- niobium disilicide (NbSi2) (No. 180), manganese diffusing interstitially: r²SCAN QTAIM (Bader) net atomic charge of Mn at the saddle point -0.32 e, m_Mn at the TS 1.92 Bohr magnetons, relaxation volume at the saddle point 16.5 Å³, minimum Mn-Si distance at the transition state 2.11 angstrom, minimum Mn-Nb distance at the transition state 2.42 angstrom
- nickel disilicide (NiSi2) (No. 225), manganese in an interstitial position: r²SCAN net Bader charge of manganese 0.24 e, Mn site moment, m(Mn) 1.63 Bohr magnetons, Ω_rel 5.2 Å³, shortest Mn-Si interatomic distance 2.41 angstrom, shortest Mn-Ni interatomic distance 2.74 angstrom